MACE-MPA-0 (machine-learned potential) run on orthorhombic PdSe2F (C222_1, #20), +2% [100] uniaxial strain (remark: without LO-TO splitting) finished: highest optical phonon frequency at Γ = 293 cm-1
DFT (PBEsol) run on orthorhombic Sn2VNb3 (Amm2, #38) finished: compression modulus = 163 GPa